Calculated properties

When a slab model of the antipolar orthorhombic Pbca ZrO2 (001) surface (free-standing, 6 cation layers) (hkl for a 10.1 × 5.3 × 5.1 Å cell, adsorbate-free, in-plane cell optimized, areas quoted as cleaved) is calculated with r2SCAN+rVV10 (remark: not checked against measurements), the effective coordination number in cation layer 1 (counted from the surface, mean of both faces) is 5.0, the effective coordination number in cation layer 2 (counted from the surface, mean of both faces) is 6.7 and the effective coordination number in cation layer 3 (counted from the surface, mean of both faces) is 6.8.